Computed values

compound & symmetry & method & result \\
\hline
TbCoSi & Pnma & DFT-r2SCAN & D(E$_F$) 0.58 per eV per atom \\
tetragonal Pt$_{12}$Fe$_3$Mn & P4/mmm & DFT-r2SCAN & principal EFG component V$_{zz}$ at the Mn site 0.44 ×10²¹ V/m²; asymmetry parameter η of the Mn EFG tensor 0.00; Mn quadrupolar coupling magnitude 3.49 MHz; highest NQR transition frequency for Mn 1.05 MHz \\
PbAlPuO6 & P-31c & DFT-r2SCAN & effective mass of electrons in the (001) plane 38 m_0; electron effective mass along the c axis 9.3 m_0 \\
monoclinic Y$_6$P$_5$ & C2/m & DFT-r2SCAN & ⟨V$_{Bader}$⟩(Y) 17.8 Å³; ⟨V$_{Bader}$⟩(P) 31.4 Å³ \\